DFT results

beta-Ga2O3 (space group C2/m), S on O's site next to Zn on Ga's site, charge 0, spin 1/2, on the Ga site with 4 O at a mean 1.84 Å and the O site with 3 Ga at a mean 1.91 Å, about Cs symmetry, nucleus: Ga with 4 O at 1.83 to 1.88 Å, 3.21 Å from the atom with the most spin, mean of 2 alike
functional: DD-PBE0 on HSE06 geometries
remark: this charge is never the stable one
⁶⁹Ga quadrupole coupling constant: 17.1 MHz
integrated spin magnetization in the atom's Voronoi volume: 0.001 electrons